Simulation summary

BLYP predicts that MgVO2 in I41/amd has a largest spin moment on one atom of 2.340 μB.
HISS gives a (010)-oriented monoclinic Ba3IrO6 surface in C2/m, no. 12 (film thickness 6.0 Å) (remark: not the ground state) a largest spin moment on one atom of 1.406 μB.
LDA gives monoclinic Ca2VO3 in C2/m, no. 12 a largest spin moment on one atom of 2.716 μB.
SCAN+rVV10 predicts that a sodium atom occupying a tantalum lattice site (NaTa) in orthorhombic Ta2O5 in Cmmm, no. 65 (1/8 substitution) has a largest spin moment on one atom of 0.678 μB.
r2SCAN gives rhombohedral Sc7NiCl12 in R-3, no. 148 a largest spin moment on one atom of 0.536 μB.
HSE06 predicts that hexagonal CsCoF3 in P6_3/mmc, no. 194 has a largest spin moment on one atom of 2.720 μB.
TASK gives a (010)-oriented monoclinic Sr2FeTaO6 surface in P2_1/c, no. 14 (film thickness 11.2 Å) (remark: not the ground state) a largest spin moment on one atom of 4.218 μB.
HSE06 gives the (11-20) surface of YIr2O6 in P-31m (5.2 Å film) (remark: not the ground state) a largest spin moment on one atom of 0.665 μB.
r2SCAN gives a (001) thin film of NdTeCl (approx. thickness 8 Å, S instead of the outermost Te) a largest spin moment on one atom of 2.834 μB.
r2SCAN+rVV10 gives a chromium atom occupying a niobium lattice site (CrNb) in monoclinic NbAs2 in C2/m, no. 12 (with 16.7% chromium) a largest spin moment on one atom of 2.215 μB.
PBEsol gives rhombohedral NiPbF6 in R-3, no. 148 a largest spin moment on one atom of 1.635 μB.
HSE06 gives a (001)-oriented tetragonal Ba2VO4 surface in I4/mmm, no. 139 (film thickness 19.9 Å) a largest spin moment on one atom of 0.977 μB.
r2SCAN predicts that the (11-20) surface of KGdTe2 in R-3m (8.9 Å film) has a largest spin moment on one atom of 7.084 μB.
HSE06 predicts that a (010) thin film of TiTaO4 (~11 Å thick, indexed on the ordered crystal's axes, outermost O replaced by S) has a largest spin moment on one atom of 0.727 μB.
PBEsol gives a (110)-oriented monoclinic NiVO4 surface in C2/c, no. 15 (film thickness 4.5 Å) a largest spin moment on one atom of 0.590 μB.
EV93 predicts that an atomically thin sheet of monoclinic NpSeO5 in P2_1/m, no. 11 (thickness of 2 layers) has a largest spin moment on one atom of 1.132 μB.